Calculations on Sr4Zr4O11 (Amm2) with v2-sregTM (remark: doubtful: the gap is so narrow that the bands may be inverted) yield a mean electron mass of 0.64 electron masses.

With r²SCAN+D3(BJ), we obtain for In2Ga2Te3Se3 (Cm) a mean electron mass of 0.13 electron masses.

With hybrid DFT (HSE06), we obtain for Pb3Si3N8 (P-6) a mean electron mass of 0.28 electron masses.

Calculations on calcium tin oxide (R-3) with DFT (r2SCAN) yield a mean electron mass of 0.38 electron masses.

Calculations on W2Mo2SeTe7 (P3m1) (under uniaxial strain of +2% in the [1-100] direction) with DFT-LDA (remark: doubtful: the gap is so narrow that the bands may be inverted) yield a mean electron mass of 0.75 electron masses.

Calculations on C6Al2Cl10N2S4 (P-1) (at a pressure of 1 GPa) with DFT-LDA yield a mean electron mass of 1.36 electron masses.

Calculations on BeCuGaSe3 (Cc) (-1% (001) biaxial strain) with DFT (PBEsol) yield a mean electron mass of 0.12 electron masses.

With DFT (r2SCAN), we obtain for Cs4In4As3P (P1) (remark: doubtful) a mean electron mass of 0.29 electron masses.

Calculations on CuMn2NbO6 (R3) with vdW-DF-cx (remark: doubtful) yield a mean electron mass of 2.66 electron masses.

With DFT (PBEsol), we obtain for InAl2Ga2Sb5 (Cm) (Cm-ordered) a mean electron mass of 0.03 electron masses.

Calculations on selenium monosulfide (P1) (at a pressure of 6 GPa) with rev-vdW-DF2 (remark: doubtful: it relaxed to a cell whose proportions differ from the given one's by over 8%) yield a mean electron mass of 0.12 electron masses.

With r²SCAN+rVV10, we obtain for HgCd4Te5 (Cm) (lattice fixed to that of HgZn4Te5) a mean electron mass of 0.09 electron masses.

With DFT (r2SCAN), we obtain for InAlWO6 (P-31c) (-2.4% (11-20) biaxial strain) a mean electron mass of 1.14 electron masses.

Calculations on Li2AlBSe4 (I-4) with DFT (PBEsol) yield a mean electron mass of 0.42 electron masses.

With DFT (r2SCAN), we obtain for Be2SnGeAs4 (I-4) (remark: doubtful) a mean electron mass of 0.32 electron masses.

Calculations on IAtCl2 (P-1) with rVV10 (remark: doubtful: the gap is so narrow that the bands may be inverted) yield a mean electron mass of 0.75 electron masses.

With TASK, we obtain for Cs2SnCl2At2 (I4/mmm) a mean electron mass of 0.34 electron masses.

With DFT (r2SCAN), we obtain for B2Al5P7 (R3m) (remark: doubtful) a mean electron mass of 0.42 electron masses.

With DFT (r2SCAN), we obtain for BaZrPb2O6 (P4mm) a mean electron mass of 0.22 electron masses.

With DFT-LDA, we obtain for C8H8OS2 (P-1) (remark: doubtful: the cell may not be fully relaxed) a mean electron mass of 4.64 electron masses.

With DFT (PBEsol), we obtain for CsMg4SbAs2 (P4/mmm) (-1% (100) biaxial strain) (remark: doubtful) a mean electron mass of 0.19 electron masses.

With rev-vdW-DF2, we obtain for ZnSnSi2O6 (R-3) a mean electron mass of 1.30 electron masses.

With DFT (r2SCAN), we obtain for Ti4Co3IrSb4 (P-43m) a mean electron mass of 1.71 electron masses.

With hybrid DFT (HSE06), we obtain for Pd2TeSeO6 (Cm) a mean electron mass of 0.81 electron masses.